low-density amorphous structure of InGaZnO<sub>4</sub> at 5.53 grams per cubic centimetre, O atom (of those within 4 Å) whose 1s level changes most at an O vacancy holding two H (charge 0); DFT (r2SCAN) (remark: such values missed their lab check; a learned potential made the glass; some sites aren't minima in HSE06; some sites include a lasting rearrangement of the glass); absolute value of C_Q(¹⁷O), averaged over 8 sites: 4.09 MHz; smallest magnitude of C_Q = e²qQ/h for ¹⁷O among 8 sites: 2.35 MHz; maximum magnitude of the ¹⁷O quadrupolar coupling constant C_Q over 8 sites: 5.72 MHz; 1σ variation over 8 sites in the unsigned ¹⁷O NMR quadrupolar coupling C_Q: 1.24 MHz